Simulation summary

CuPS [Pna21]
functional: HSE06
calculated band gap: 1.34 eV

Hf12Re5Os4Ag5 [Cmmm]
functional: r2SCAN
calculated band gap: 0.00 eV

cubic MgCuAs [F-43m, #216]
functional: r2SCAN
calculated band gap: 0.00 eV

rhombohedral SrSnAs2 [R-3m, #166]
functional: r2SCAN+rVV10
calculated band gap: 0.00 eV

Na2Ti3Te2 [I4/mmm]
functional: r2SCAN+rVV10
calculated band gap: 0.00 eV

monoclinic Mg4Ta6Mo6Ag2C9 [C2/m, #12]
functional: r2SCAN-L
calculated band gap: 0.00 eV

monoclinic Mg11V10O21 [C2/m, #12]
functional: HSE06
calculated band gap: 2.89 eV

monoclinic Mo2ReIr [P21/m, #11], no spin
functional: r2SCAN
calculated band gap: 0.00 eV